DFT results

## Al7MgLa8O24 [Pm-3m]
DFT (r2SCAN) results
L*: 41
CIE a*: -2
CIE b*: -2
C*: 2

## Al4Ag4Mg3 [Immm]
DFT (r2SCAN) results
interband part of Im ε(ω) at a photon energy of 3 eV: 11
interband part of Im ε(ω) at a photon energy of 5 eV: 2.3